Compound, Space group, Method, Remark, Result
tetragonal ZnRuHf2, P4/mmm, rMS-RPBEl, doubtful, mean magnitude of the group velocity on the Fermi surface 3.727 10⁵ m/s
L12 AgPt3, -, HSEsol, doubtful, mean magnitude of the group velocity on the Fermi surface 4.980 10⁵ m/s
tetragonal Al2RhTa, P4/mmm, r2SCAN, doubtful, mean magnitude of the group velocity on the Fermi surface 5.497 10⁵ m/s
orthorhombic PtBa2Si, Amm2, r2SCAN, doubtful, mean magnitude of the group velocity on the Fermi surface 3.229 10⁵ m/s
L12 CuAu3, -, HSE06, -, mean magnitude of the group velocity on the Fermi surface 10.82 10⁵ m/s
LuLaO2, R-3m, r2SCAN, doubtful, mean magnitude of the group velocity on the Fermi surface 4.704 10⁵ m/s
tetragonal BiSnAg, I4mm, OFR2, doubtful, mean magnitude of the group velocity on the Fermi surface 7.893 10⁵ m/s
rhombohedral ErKTe2, R-3m, PBEsol, -, mean magnitude of the group velocity on the Fermi surface 0.481 10⁵ m/s; near-E_F spin polarization -86.96 %; maximum spin magnetic moment on a single atom 2.593 Bohr magnetons
BaSrPt, P3m1, rev-vdW-DF2, doubtful, mean magnitude of the group velocity on the Fermi surface 3.856 10⁵ m/s
cubic RhIr3, Pm-3m, HSE03, doubtful, mean magnitude of the group velocity on the Fermi surface 6.584 10⁵ m/s
rhombohedral CuSr, R-3m, PBEsol, doubtful, mean magnitude of the group velocity on the Fermi surface 4.319 10⁵ m/s
cubic In2Ge, Fm-3m, PBEsol, -, mean magnitude of the group velocity on the Fermi surface 9.051 10⁵ m/s